α-cristobalite SiO2(101) slab terminated with NH2 at 4.9 groups/nm², reaction N-H* + RuO4 → N-RuO3(OH)*, 1.63 nm² supercell
functional: r²SCAN+rVV10
remark: this method missed its lab check on barriers; the slab has a lower form; the surface is metastable, as it has a lower form
E_TS − E_IS, with the adsorbed state as initial state (IS): 1.43 eV
ΔE_TS (vs. separated reactants): 0.93 eV

InGaZnO4 in the amorphous state, O atom (bonded to 2 In, 1 Ga and 1 Zn; 3.99 Å from the defect) at interstitial H (charge -1; as a hydroxyl; nearest metals Zn at 2.2 Å, Zn at 2.4 Å, In at 2.8 Å, Ga at 2.9 Å and Zn at 3.1 Å)
functional: r2SCAN meta-GGA
remark: not checked against measurements; a learned potential made the glass; metals trap two of the electrons, and in HSE06 such forms are almost never as stable as charge +1; includes a lasting rearrangement of the glass; without the cell's charged background, about 0.2 eV higher per unit of positive charge; with the core hole its sign may differ
ΔE_B(O 1s, initial state) with respect to the pristine-film O average: -0.30 eV
initial-state ΔBE(O 1s) vs. the same atom without the defect: -0.63 eV

monoclinic HfO2(001) (aminated, bridging NH2: 3.8 nm⁻², bridging OH: 3.8 nm⁻²), (dimethylamino)trimethylsilane adsorbed, 1.06 nm² supercell
functional: r²SCAN+rVV10
remark: the slab has a lower form
shortest N–H distance between the molecule and the surface (N in the molecule, H in the surface): 2.10 angstrom
adsorbate net charge from Bader analysis: 0.02 e

surface reaction CH2C(CH)CH2(ads) + O(ads) → CH2C(C)CH2(ads) + OH(ads) on Ru(0001)
functional: RPBE//rev-vdW-DF2
barrier height from the separately adsorbed reactants: 1.47 eV